Calculated properties

Sc₂IrCu (space group Fm3̄m), Zr_Sc center, 1 in 16 / r²SCAN / lattice constant a 6.453 Å / mean distance from the doped site to its 8 nearest neighbours 2.781 Å / change in volume per atom 0.463 %
CaYPt4In2 (space group P-6m2), (11-20) surface, 6.8 Å film / HSE12 (remark: doubtful: it includes the strain energy of another functional's geometry) / surface energy 1.17 J/m2
LaNiRuGe2 (space group I-4m2), neutral Ni-on-Ru antisite, 25-atom cell / r²SCAN+rVV10 / density of states within about 0.4 eV of the Fermi level 0.631 states/eV per atom
2H-MoSe₂ (space group P6₃/mmc), vanadium replacing Mo, 25% V / r²SCAN+rVV10 / net spin moment of the cell 0.987 μB / largest spin moment on one atom 1.099 μB